At the PBEsol level, the (11-20) surface of CaAuAs (P63mc) (4.4 Å film) shows an average nearest-neighbor distance of 2.651 angstrom, a film thickness measured between the outermost atomic centers of 2.419 angstrom and a shortest interatomic distance of 2.535 angstrom.
According to r2SCAN, the (100) surface plane of NbNiAs (No. 62) (9.4 Å thick) has an average nearest-neighbor distance of 2.424 angstrom, a film thickness measured between the outermost atomic centers of 9.174 angstrom and a shortest interatomic distance of 2.241 angstrom.
At the r2SCAN level, the (100) surface plane of Ca2Pd2Ag (No. 71) (4.5 Å thick) shows an average nearest-neighbor distance of 2.718 angstrom, a film thickness measured between the outermost atomic centers of 3.015 angstrom and a shortest interatomic distance of 2.623 angstrom.
At the PBEsol level, the (110) surface plane of Mn2FeAs (No. 216) (6.0 Å thick) (remark: doubtful) shows an average nearest-neighbor distance of 2.382 angstrom, a film thickness measured between the outermost atomic centers of 4.295 angstrom and a shortest interatomic distance of 2.324 angstrom.
According to r2SCAN, the (010) surface plane of La8AuZn2 (No. 12) (7.8 Å thick) has an average nearest-neighbor distance of 3.052 angstrom, a film thickness measured between the outermost atomic centers of 5.816 angstrom and a shortest interatomic distance of 2.989 angstrom.
At the PBEsol level, a (001)-oriented film of Pt2Cu (thickness ≈ 11 Å, Pd substituted for the outermost Pt) shows an average nearest-neighbor distance of 2.602 angstrom, a thickness between the outermost atoms of 9.052 angstrom and a separation between a replacement atom and the closest atom in the rest of the thin film of 2.587 angstrom.
At the PBEsol level, a (100) film of V2MoAu (about 9 Å thick (on the ordered crystal's own axes), with Ag for the outermost Au) shows an average nearest-neighbor distance of 2.563 angstrom, a thickness between the outermost atoms of 8.186 angstrom and a separation between a replacement atom and the closest atom in the rest of the thin film of 2.748 angstrom.
According to PBEsol, the (110) surface plane of Fe4Pt3Ni (No. 123) (9.4 Å thick) has an average nearest-neighbor distance of 2.524 angstrom, a film thickness measured between the outermost atomic centers of 7.620 angstrom and a shortest interatomic distance of 2.347 angstrom.
According to PBEsol, the (11-20) surface plane of Nb3CrAl2C2 (No. 156) (7.6 Å thick) has an average nearest-neighbor distance of 2.204 angstrom, a film thickness measured between the outermost atomic centers of 6.159 angstrom and a shortest interatomic distance of 1.885 angstrom.
According to r2SCAN, the (010) surface plane of PtNi4CuAl4 (No. 38) (5.7 Å thick) has an average nearest-neighbor distance of 2.476 angstrom, a film thickness measured between the outermost atomic centers of 4.111 angstrom and a shortest interatomic distance of 2.407 angstrom.
According to r2SCAN, the (110) surface of MgHfPt2Sb2 (I-42d) (6.7 Å film) has an average nearest-neighbor distance of 2.678 angstrom, a film thickness measured between the outermost atomic centers of 4.955 angstrom and a shortest interatomic distance of 2.584 angstrom.
At the r2SCAN level, the (001) surface plane of Sr3Pd2As3 (No. 63) (7.9 Å thick) shows an average nearest-neighbor distance of 2.743 angstrom, a film thickness measured between the outermost atomic centers of 6.148 angstrom and a shortest interatomic distance of 2.489 angstrom.
According to r2SCAN, the (110) surface plane of Mg2Sc2Pd (No. 139) (6.9 Å thick) has an average nearest-neighbor distance of 2.859 angstrom, a film thickness measured between the outermost atomic centers of 4.636 angstrom and a shortest interatomic distance of 2.659 angstrom.
According to HSE06+D3, a free-standing 2D crystal of Ga2Se5 (No. 12) (2-layer stack) has an average nearest-neighbor distance of 2.416 angstrom, a thickness between the outermost atoms of 9.826 angstrom and a mean layer spacing of 6.394 angstrom.
According to r2SCAN, the (010) surface plane of Sc3Hf2NbN6 (No. 12) (9.4 Å thick) has an average nearest-neighbor distance of 2.140 angstrom, a film thickness measured between the outermost atomic centers of 7.732 angstrom and a shortest interatomic distance of 2.059 angstrom.
According to r2SCAN, the (110) surface plane of MgTaRuIr (No. 216) (19.8 Å thick) has an average nearest-neighbor distance of 2.655 angstrom, a film thickness measured between the outermost atomic centers of 18.51 angstrom and a shortest interatomic distance of 2.551 angstrom.
At the r2SCAN level, the (001) surface of Au4Al (P213) (3.5 Å film) shows an average nearest-neighbor distance of 2.582 angstrom, a film thickness measured between the outermost atomic centers of 3.282 angstrom and a shortest interatomic distance of 2.571 angstrom.
According to HSE06, the (100) surface plane of CdSbSe2I (No. 12) (13.5 Å thick) has an average nearest-neighbor distance of 2.684 angstrom, a film thickness measured between the outermost atomic centers of 11.83 angstrom and a shortest interatomic distance of 2.541 angstrom.
At the r2SCAN level, the (010) surface of Sn3Si6C (Imm2) (3.9 Å film) shows an average nearest-neighbor distance of 2.281 angstrom, a film thickness measured between the outermost atomic centers of 5.460 angstrom and a shortest interatomic distance of 2.018 angstrom.
At the r2SCAN level, the (110) surface plane of TiIrCuAl (No. 216) (10.7 Å thick) shows an average nearest-neighbor distance of 2.560 angstrom, a film thickness measured between the outermost atomic centers of 8.661 angstrom and a shortest interatomic distance of 2.482 angstrom.
At the PBEsol level, a (100) film of CaMgPd (about 14 Å thick, with In for the outermost Mg) shows an average nearest-neighbor distance of 2.800 angstrom, a thickness between the outermost atoms of 13.79 angstrom and a separation between a replacement atom and the closest atom in the rest of the thin film of 2.641 angstrom.
At the PBEsol level, a (100)-oriented film of AgCu7 (thickness ≈ 7 Å, Rh substituted for the outermost Ag) shows an average nearest-neighbor distance of 2.477 angstrom, a thickness between the outermost atoms of 5.631 angstrom and a separation between a replacement atom and the closest atom in the rest of the thin film of 2.538 angstrom.
According to r2SCAN, the (100) surface plane of NiBiTe (No. 31) (11.9 Å thick) has an average nearest-neighbor distance of 2.525 angstrom, a film thickness measured between the outermost atomic centers of 10.03 angstrom and a shortest interatomic distance of 2.406 angstrom.
According to PBEsol, the (101) surface plane of Cu4As (No. 87) (9.3 Å thick) has an average nearest-neighbor distance of 2.437 angstrom, a film thickness measured between the outermost atomic centers of 8.067 angstrom and a shortest interatomic distance of 2.351 angstrom.